{"compound": "a-Si3N4 with 4.3 NH2/nm² and 4.3 NH/nm²", "system": "reaction [CHO2]* + HfCl4 → Cl* + [CHO2]HfCl3 at a full inhibitor layer of HCOOH (bound by HCOOH + NH2* → CHO2* + NH3; 4.3 per nm²), less one molecule per cell,, supercell area of 1.16 nm²", "method": "rev-vdW-DF2//r2SCAN+rVV10", "remark": "not checked against measurements; an unconfirmed saddle; its edge-sharing tetrahedra may be unusually reactive; one patch of a glass that a learned potential made; the slab has a lower form", "ΔE‡ relative to the separated reactants [eV]": -0.08, "activation energy Ea referenced to the adsorbed state [eV]": 1.21}
{"compound": "hydrogenated amorphous silicon nitride (SiN:H) with 20% H (modelled as Si44N62H26)", "system": "reaction Si-N + H2S → Si-SH + H-N of one molecule with one Si-N bond, lowest found in a search over such bonds", "method": "PBE0-D3(BJ) on r2SCAN+rVV10 geometries", "remark": "the same calculation in r2SCAN+rVV10 missed its lab check on reaction energies; the glass is a bond-switching model; includes a lasting rearrangement of the glass", "ΔE_rxn (vs. free molecule + empty glass, negative = favourable) [eV]": -1.36}
{"compound": "Q³ α-cristobalite SiO2(101) surface (4.9 SiOH nm⁻²)", "system": "band of the O-H stretch of OH bonded to Si (2 modes per cell) at the reacting site before the step O-H* + SiH2I2 → O-SiH2I* + HI, simulation cell of 1.6 nm²", "method": "rev-vdW-DF2", "remark": "such values missed their lab check in r2SCAN+rVV10", "intensity-weighted band centre (harmonic) [cm⁻¹]": 3622}
{"compound": "the aqueous equilibrium [Sb(OH)3] + NH2OH ⇌ [Sb(NH2OH)(OH)3]", "system": "ligand, in any protonation state: hydroxylamine", "method": "ωB97M-V/SMD//B3LYP-D4 with no outer waters", "remark": "not checked against measurements, and ωB97M-V/SMD's mean absolute error on binding constants is 8.1 log units", "log K at 25 °C": -2.8, "standard Gibbs energy of reaction (ΔrG°) at 25 °C [kJ/mol]": 16.1}
{"compound": "clean W(110)", "system": "ordered monolayer of the alkyne C12H5F17 (R-C≡CH → RCC* + ½ H2, R = 1H,1H,2H,2H-perfluorodecyl), molecules packed at 3.54 per nm², 1 to a cell", "method": "r2SCAN+rVV10 on rev-vdW-DF2 geometries", "remark": "this kind of calculation missed its lab check; such changes were mostly too negative", "work function shift relative to the uncoated surface [eV]": 0.47}
{"compound": "gas-phase dissociative ionization e⁻ + TaMeCl2 → TaCl2 + CH3⁺ + 2 e⁻", "method": "r2SCAN-D4//ωB97X-D3(BJ)", "remark": "not checked against measurements; a ground state's spin is unsure", "thermochemical threshold at 0 K [eV]": 13.08}
{"compound": "oxygen vacancy with incorporated sulfur near the interface between amorphous Al2O3 and the amorphous InGaZnO4 beneath it", "system": "0.4 Å deep in a-Al2O3, measured from interface 2", "method": "r2SCAN", "remark": "one site in one model; not checked against measurements", "binding energy of S relative to a free S atom (positive if bound), charge state 0 before and after binding [eV]": 4.08}
{"compound": "clean Ge(001)-2×1", "system": "reaction Ga (second layer) + Ge (top layer) → Ga (top layer) + Ge (second layer) (direct exchange between the top two layers; the two bonded atoms swap places directly, with no adatom or vacancy to help), 2.56 nm² cell", "method": "r2SCAN+rVV10", "remark": "not checked against measurements", "activation energy [eV]": 1.17, "reverse barrier [eV]": 1.43, "max(Ej − Ei) over all states i and later states j of the reaction path [eV]": 1.17}
{"compound": "tetragonal (P42/nmc) ZrO2 with Ge on 3.12% of the cation sites", "system": "stress-free, one quasi-random Zr31GeO64 cell", "method": "r2SCAN", "remark": "not checked against measurements", "smallest of the three pseudocubic lattice parameters [Å]": 5.087, "median of the three pseudocubic lattice parameters [Å]": 5.087, "longest pseudocubic axis [Å]": 5.222}
{"compound": "gaseous GeCl(NH2)2", "system": "name: diamidochlorogermanium", "method": "CCSD(T)//ωB97X-D3(BJ)", "remark": "not checked against measurements", "IE_v [eV]": 8.27, "adiabatic IE [eV]": 6.79, "EA_vert [eV]": 1.57, "adiabatic electron affinity [eV]": 2.47, "first VDE of the corresponding monoanion [eV]": 3.57}
{"compound": "Si vacancy near the interface of SiO2 on 4H-SiC(11-20)", "system": "3.8 Å into the 4H-SiC from interface 2, at a site bonded to 4 C, Fermi level at the VBM of 4H-SiC, against Si", "method": "r2SCAN", "remark": "one site in one model; not checked against measurements", "defect formation energy E_f for q = -1 [eV]": 8.55, "defect formation energy E_f for q = -2 [eV]": 10.46, "defect formation energy E_f for q = -3 [eV]": 12.92, "defect formation energy E_f for q = -4 [eV]": 15.89}
{"compound": "equilibrium [TeO2(OH)]⁻(aq) + H2O ⇌ [TeO2(OH)2]²⁻(aq) + H⁺(aq)", "method": "ωB97M-V/C-PCM//B3LYP-D4 with no outer waters and a literature proton hydration energy", "remark": "the same calculation in ωB97M-V/SMD missed its lab check", "dissociation constant (pKa, 25 °C)": 22.0}
{"compound": "gas-phase reaction SbH2(NEt2) → SbH2 + NEt2", "method": "r2SCAN-D4//PBE0-D3(BJ)", "remark": "not checked against measurements", "DH_298 (bond dissociation enthalpy) [kJ/mol]": 172.9}
{"compound": "HF-induced Si–O bond scission in Si(CH3)2(OH)–OH (low-k OSG cluster model) in water", "system": "with 3 extra explicit water molecules and 1 M etchant, via an associative route", "method": "PBE0-D3(BJ)/SMD//B3LYP-D4", "remark": "this method missed its lab check; in ωB97M-V/SMD it lies below a neighboring minimum, so is no barrier from that side", "G_rel of the second TS (Si–O bond rupture with 2 H transfers, 25 °C, isolated reactants = 0) [kJ/mol]": 76.4}
{"compound": "amorphous In-Ga oxide (In:Ga = 3:1)", "system": "nearest metal to an H on metal at interstitial H (charge -1)", "method": "LAK ΔSCF on r2SCAN geometries", "remark": "not checked against measurements; a learned potential made the glass; some sites aren't minima in HSE06; some sites include a lasting rearrangement of the glass; most sites probably have a lower form", "intersite spread in the chemical shift of the In 3d photoelectron binding energy (1σ, restricted to the 13 sites where that atom is In) [eV]": 0.24}
{"compound": "bare Ru(0001)", "system": "reaction MoOF4 → MoF4* + O*, 1.01 nm² cell", "method": "optB88-vdW//r2SCAN+rVV10", "remark": "r2SCAN+rVV10 missed its lab check on barriers; a lower path may exist; a structure isn't fully relaxed; an unconfirmed saddle; the adsorbed molecule has a nearly broken bond", "activation energy Ea referenced to the adsorbed state [eV]": 0.39}
{"compound": "reaction [Sn(OH)4(H2O)2] + NH2OH ⇌ [Sn(NH2OH)(OH)4(H2O)] + H2O in aqueous solution", "system": "ligand, in any protonation state: hydroxylamine", "method": "ωB97M-V/SMD//B3LYP-D4 with 12 explicit outer waters", "remark": "not checked against measurements, and ωB97M-V/SMD's mean absolute error on binding constants is 1.8 log units", "log K at 25 °C": 0.9, "standard Gibbs energy of reaction (ΔrG°) at 25 °C [kJ/mol]": -5.0}
{"compound": "outward diffusion of C at the Ni/Si-terminated NiSi(111) surface", "system": "axes b < a < c, 1.3 C atoms/nm², from its most stable site up to 2.15 Å deep to that on the surface", "method": "RPBE on rescaled rev-vdW-DF2 geometries", "remark": "not checked against measurements; a host atom moved far off its site; the saddle leads to a state with a displaced host atom", "overall barrier height excluding zero-point energy [eV]": 0.69}
{"compound": "Si4O5N2 on Si(001)", "system": "Si dangling bond (backed by three Si, a model of the Pb1 centre) with added O near the interface, 1.1 Å into the Si from interface 2", "method": "HSE06", "remark": "one site in one model; the passivant also bonds to other atoms", "spin-only total magnetic moment of the supercell, charge state +1 [μB]": 0.00, "nearest-neighbor distance of the O atom, to Si, charge state +1 [Å]": 1.638, "Q(O) from IAO analysis, charge state +1 [e]": -0.88}
{"compound": "amorphous oxide with a metal composition of In:Ga:Zn = 1:3:6", "system": "Zn atom (neighbours O at 1.86, 1.87 and 1.92 Å; nearest metal Zn at 2.96 Å; 2.77 Å from the defect) at interstitial H (charge +1; as a hydroxyl; nearest metals Zn at 2.4 Å, Ga at 2.5 Å, Zn at 2.6 Å, Zn at 2.8 Å and Zn at 2.9 Å)", "method": "r2SCAN", "remark": "such values missed their lab check; a learned potential made the glass", "⁶⁷Zn quadrupolar coupling constant C_Q [MHz]": 53.0, "asymmetry parameter η of the electric field gradient tensor": 0.28}
{"compound": "chlorine-passivated Si(100)-2×1 surface with a single Cl on every dimer atom", "system": "O atom (in C3H6O; bonded to C, and to Si of the surface) of reacted acetone (inserted into a surface Si-Si bond), at a coverage of 0.85/nm²", "method": "HSE06 ΔSCF on r2SCAN+rVV10 geometries", "remark": "not checked against measurements; other products may be lower", "core-level O 1s binding-energy shift (relative to O bonded to C in gaseous acetone) [eV]": -0.68}
{"compound": "low-density a-InGaZnO4 model with ρ = 5.53 g·cm⁻³", "system": "O atom (bonded to 3 Ga; 2.76 Å from the defect) at an O vacancy holding one H (charge -1; as H on metal; the missing O was bonded to 1 In, 1 Ga and 2 Zn; nearest metals Zn at 1.9 Å, Ga at 1.9 Å, In at 2.3 Å, Zn at 2.4 Å and Ga at 3.5 Å)", "method": "HSE06 on r2SCAN geometries", "remark": "such values missed their lab check; a learned potential made the glass; it may ionize in a larger cell; metals trap two of the electrons, and in HSE06 such forms are almost never as stable as charge +1", "C_Q (e²qQ/h) of ¹⁷O [MHz]": 5.62}
{"compound": "Σ3 (111)[1-10] symmetric tilt CSL boundary in CsCl-type IrAl with Al substituted by W", "system": "replacing Al at the most compressed boundary site, coverage of one solute atom per 0.62 nm²", "method": "r2SCAN", "remark": "not checked against measurements", "energy of the segregated solute minus that of the solute on a substitutional site in bulk IrAl [eV]": -2.08}
{"compound": "amorphous oxide with a metal composition of In:Ga:Zn = 2:1:2", "system": "O atom (of a hydroxyl; neighbours Ga at 1.90 Å (which has 4 O), Zn at 2.06 Å (4 O), Zn at 2.24 Å (5 O); H at 1.008 Å; 1.01 Å from the defect) at interstitial H (charge -1; as a hydroxyl; nearest metals Zn at 2.3 Å, Ga at 2.5 Å, Ga at 2.5 Å, Zn at 2.6 Å and Zn at 2.8 Å)", "method": "r2SCAN", "remark": "such values missed their lab check; a learned potential made the glass; metals trap two of the electrons, and in HSE06 such forms are almost never as stable as charge +1; the sign means little, as η is near 1", "C_Q (e²qQ/h) of ¹⁷O [MHz]": 4.00, "asymmetry parameter η of the electric field gradient tensor": 0.90}
{"compound": "H2O/Cu(100), clean surface", "system": "molecular adsorbate, areal density 0.99 nm⁻²", "method": "rev-vdW-DF2", "remark": "the same calculation in r2SCAN+rVV10 missed its lab check", "adsorption energy, negative when adsorption is favourable [eV]": -0.36}
{"compound": "C", "space_group": "Fd-3m", "system": "interstitial Si, in the lowest form on its migration path", "method": "HSE06", "remark": "the same calculation in r2SCAN missed its lab check", "V_rel (q = 0) [Å³]": 19.0}
{"compound": "the reaction CH3CH* → CH3* + CH* on Si-terminated PtSi(011) (axes b < a < c)", "method": "harmonic transition-state theory on optB88-vdW//rev-vdW-DF2", "remark": "the same calculation in rev-vdW-DF2 missed its lab check on barriers", "log10(kf/s⁻¹) at 200 °C": -11.0, "log10(kf/s⁻¹) at 300 °C": -6.8, "log10(kf/s⁻¹) at 400 °C": -3.8}
{"compound": "SiH3SiHSiH3 adspecies on the Si termination of tetragonal MoSi2(112)", "method": "RPBE//rev-vdW-DF2", "remark": "the same calculation in rev-vdW-DF2 missed its lab check", "reaction energy of formation from gaseous SiH4 and gaseous H2 [eV]": -0.27}
{"compound": "a free-standing (001) film of 6 cation layers cut from non-polar orthorhombic (Pbcn) ZrO2", "system": "indexed on a 5.0 × 5.6 × 5.2 Å cell, with 2 H2O taken up on each face per 28 Å² cell", "method": "LDA on r2SCAN+rVV10 geometries", "remark": "the same calculation in r2SCAN+rVV10 missed its lab check; the Pbcn crystal isn't quite a minimum; it may have no barrier to the lower form; only metastable", "specific surface energy (mean of both faces, relative to the crystal and free H2O at 0 K) [J m⁻²]": -0.59}
{"compound": "the reaction SiI2OH* → SiI2* + OH* on Ru/Si-terminated CsCl-type RuSi(110)", "method": "harmonic transition-state theory on optB88-vdW//rev-vdW-DF2", "remark": "the same calculation in rev-vdW-DF2 missed its lab check on barriers", "log10(kf/s⁻¹) at 200 °C": 0.8, "log10(kf/s⁻¹) at 300 °C": 2.8, "log10(kf/s⁻¹) at 400 °C": 4.3, "log10 of the site-normalized backward rate constant in s⁻¹ at unit coverages, 300 °C": 11.3}
{"compound": "HfO2 in space group Pca2₁ (No. 29)", "system": "(011) thin film under +1% epitaxial strain, equal biaxial, single-domain, Cartesian 1 along the longest lattice vector, 3 along +P with fluorite as the zero of polarization", "method": "LDA", "remark": "not checked against measurements", "piezoelectric coefficient e33 [C/m2]": -1.50, "piezoelectric coefficient e31 [C/m2]": -1.61, "piezoelectric coefficient e32 [C/m2]": -1.47, "piezoelectric coefficient e15 [C/m2]": -0.26, "piezoelectric coefficient e24 [C/m2]": 0.67}
{"compound": "KAu5", "space_group": "P6/mmm", "system": "r2SCAN structure", "method": "PBEsol", "⟨vF⟩ [×10⁵ m/s]": 10.3}